Simulation summary

## MoNbS2Se2 (P-6m2), vanadium at the molybdenum position, 1 of 4 replaced
r²SCAN+rVV10 results
remark: doubtful: the cells may differ in a second way, such as a distortion that only some of them made, so their differences needn't come from the stated change
substitution energy: 0.08 eV

## montroydite (HgO) (Pnma), Br substituting for O, 1 in 16
MACE-MPA-0+D3(BJ) (machine-learned potential) results
substitution energy: 0.70 eV

## chalcopyrite SnZnSb2, germanium at the antimony position, 1 of 16 replaced
MACE-MPA-0 (machine-learned potential) results
substitution energy: 0.37 eV

## Cu4RbS3 (P4/mmm), selenium at the sulfur position (8-fold site), 1 of 12 replaced
PBEsol results
substitution energy: 0.21 eV

## C15 ZrZn2 (Fd-3m), Nb substituting for Zr, 1 in 8
PET-MAD-S 1.6 (machine-learned potential) results
substitution energy: 0.46 eV

## ordered HgS0.5Te0.5 (R3m), antimony at the tellurium position, 1 of 7 replaced
r2SCAN results
substitution energy: 0.89 eV

## ordered BaHf0.5Zr0.5O3 (P4/mmm), nitrogen at the oxygen position (next to 2 Hf), 1 of 18 replaced
PBEsol results
substitution energy: 5.50 eV

## α-KHF2, calcium at the potassium position, 1 of 8 replaced
BLYP results
remark: doubtful: it includes the strain energy of another functional's geometry
substitution energy: 0.77 eV

## ordered Ge0.375Si0.625 (P1), indium at the silicon position (site 5 of 5), 1 of 20 replaced
optB86b-vdW results
remark: doubtful: it includes the strain energy of another functional's geometry
substitution energy: 1.33 eV

## epsilon-Ag3Sn (Pmmn), Zn substituting for Ag (site 1 of 2), 1 in 24
r2SCAN results
remark: doubtful: it includes the strain energy of another functional's geometry
substitution energy: 0.26 eV

## SiC (I-4m2), bismuth at the silicon position, biaxial ε∥ = +0.5% on (001), doping level 1/16
LDA results
remark: doubtful: it includes the strain energy of another functional's geometry
substitution energy: 5.90 eV

## rock-salt LaSb (Fm-3m), Ca substituting for La, 1 in 16
MACE-MPA-0 (machine-learned potential) results
substitution energy: 1.07 eV

## Co2YGe2 (I4/mmm), nickel at the cobalt position, 1 of 10 replaced
PET-OMat-S (machine-learned potential) results
substitution energy: -0.07 eV

## Hf3P2 (Pnma), tungsten at the hafnium position (site 1 of 3), 1 of 24 replaced
PET-MAD-S 1.6 (machine-learned potential) results
substitution energy: 2.01 eV

## ordered Hf0.5Zr0.5GeO4 (I-4), fluorine at the oxygen position (site 1 of 2), 1 of 16 replaced
SevenNet-0 (machine-learned potential) results
substitution energy: 0.19 eV

## Si4GeC3 (P-43m), B substituting for Ge, 1 in 4
PBEsol results
remark: doubtful: it includes the strain energy of another functional's geometry
substitution energy: -1.97 eV